Relaxed structures from a DFT study of the aqueous cleavage of the Si-O bond of SiF3-OSi(OH)3 (a cluster model of SiO2) by water; 3 further explicit waters

They can include metastable forms and fragments. Learned potentials proposed many of the starting structures.

The products' complex (3 F, 11 H, 8 O and 2 Si atoms, singlet), relaxed in B3LYP-D4 in a continuum of water:
24
pbc="F F F"
O 1.195 1.644 -0.779
Si -0.365 1.448 -1.183
O -0.581 0.606 -2.593
O -0.906 2.985 -1.324
O -1.206 0.499 -0.175
Si -1.394 -2.405 -0.616
F -0.108 -2.183 0.297
F -2.662 -1.94 0.218
F -1.549 -3.989 -0.706
O -1.281 -1.876 -2.106
O 2.363 -0.584 0.227
O 1.701 0.108 2.84
O -0.943 0.625 2.438
H 1.684 0.846 -0.455
H -0.149 0.883 -3.415
H -1.822 3.132 -1.606
H 1.796 -1.349 0.034
H -1.03 -0.939 -2.352
H 3.257 -0.843 -0.05
H 2.034 -0.124 1.943
H 2.214 0.885 3.107
H 0.02 0.485 2.633
H -1.114 0.588 0.82
H -1.154 1.499 2.799
